Calculated properties

CaZn2MnN16H32Cl8 [P2/m, monoclinic] was studied in r²SCAN+rVV10, where its formation enthalpy equals -0.5 eV atom⁻¹.

Ta5Au6C4 [P-3m1, trigonal] was studied in r2SCAN meta-GGA, where its formation enthalpy equals -0.4 eV atom⁻¹.

Within HSE06 hybrid DFT, MgNiO2 [I41/amd, tetragonal] is found to have a formation enthalpy of -2.2 eV atom⁻¹.

TlBa6Ru4NbO18 [P-3m1, trigonal] was studied in r²SCAN+rVV10, where its formation enthalpy equals -2.3 eV atom⁻¹.

Within r2SCAN meta-GGA, CaWO4 [I41/a] is found to have a formation enthalpy of -2.9 eV atom⁻¹. When CaWO4 (I41/a) is measured, the formation enthalpy is -1645.2 kJ/mol (single crystal, 298 K).

Hf5Pt2Cu3In3Sn2 [P63mc, hexagonal] was studied in r²SCAN+rVV10, where its formation enthalpy equals -0.5 eV atom⁻¹.

Ge3AsTe6 [P21/m, monoclinic] was studied in r²SCAN+D4, where its formation enthalpy equals 0.0 eV atom⁻¹.

Cs2Te2 [Cmce, orthorhombic] was studied in r²SCAN+rVV10, where its formation enthalpy equals -1.1 eV atom⁻¹.

Within r²SCAN+D4, Bi6Mo2O15 [C2, monoclinic] is found to have a formation enthalpy of -1.6 eV atom⁻¹.

NbRh4Te [I4/mmm] was studied in r2SCAN meta-GGA, where its formation enthalpy equals -0.6 eV atom⁻¹.

Within r²SCANh, ordered Ge0.5Si0.5S2 [I-4, tetragonal] is found to have a formation enthalpy of -0.6 eV atom⁻¹.

Rb4MgMoN4 [I222, orthorhombic] was studied in r2SCAN meta-GGA, where its formation enthalpy equals -0.4 eV atom⁻¹.